Calculated properties

crystal; case; theory; distance from the Au center to the coordinated amine nitrogen [Å]
aqueous species Au(C2H8N2)2³⁺; "square planar, singlet, ligand bound by 4 amine N; ligand, in any protonation state: ethylenediamine"; B3LYP-D4/C-PCM with no outer waters; 2.062